First-principles data

| Compound | Case | Method | Remark | Result |
|---|---|---|---|---|
| dissociation of adsorbed CH₃NCH₂ into adsorbed CH₂NCH₂ and H on Pt(111) | - | rev-vdW-DF2 | - | C-H distance in the transition state (breaking bond) 1.56 Å; magnitude of the transition state's imaginary frequency (rigid slab) 724 cm-1; net Bader charge on the adsorbate in the transition state 0.04 e; zero-point correction to the forward barrier -0.16 eV |
| Ru/o-Hf₀.₅Zr₀.₅O₂/Ru stack in short circuit ((111)-oriented Pca2_1 film, (0001)-oriented metal) | N = 6 cation planes, ordered solid solution, hcp Ru coherently strained to the film, abrupt single-domain slab, P measured from cubic Fm-3m fluorite, one monolayer of Al in place of the top electrode's first plane, polarized toward the top interface | TASK on r2SCAN+rVV10 geometries | the same calculation in HSE06 missed its lab check | electron barrier (interface that the polarization points away from) 2.08 eV; electron barrier (interface that the polarization points toward) 1.75 eV; hole barrier (interface that the polarization points away from) 3.22 eV; hole barrier (interface that the polarization points toward) 3.56 eV |
| 2H-WSe₂ (space group P63/mmc) with Re replacing 3.12% of the W atoms (5.0×10²⁰ cm⁻³) | bulk van der Waals crystal, ordered neutral dopants, lattice fixed at undoped-host r2SCAN+rVV10 values, mm2 (C2v) site, without spin-orbit coupling | LAK on r2SCAN+rVV10 geometries | not checked against measurements; another form is close in energy, and other methods may prefer it | energy of the conduction valley at 0.25 of the way from K to H relative to the band edge (undoped host) 0.263 eV; change on doping in the energy of the conduction valley at 0.25 of the way from K to H relative to the band edge -0.013 eV; depth of the valence valley at K below the valence band edge (undoped host) 0.223 eV; change on doping in the depth of the valence valley at K below the valence band edge -0.013 eV |
| a single Nb adatom at an A step (with a square microfacet) of Os(0001) | - | transition-state theory on PBEsol with r2SCAN+rVV10's prefactor | the same calculation in r2SCAN+rVV10 missed its lab check on barriers | rate per path of descending the step by a hop (25 °C) 2.6e-06 s⁻¹; rate per path of descending the step by a hop (100 °C) 0.011 s⁻¹; rate per path of descending the step by a hop (250 °C) 150 s⁻¹; rate per path of descending the step by a hop (400 °C) 30000 s⁻¹ |